zinc-blende boron nitride, Cr incorporated on the B sublattice (Cr(B)), charge -2, spin 5/2, about Td symmetry, nucleus: B with 4 N at 1.48 to 1.59 Å, 2.58 Å from the atom with the most spin, mean of 12 alike by r2SCAN on HSE06 geometries => C_Q(¹¹B) -0.79 MHz, spin-up minus spin-down electron count in the atom's Voronoi cell 0.038 electrons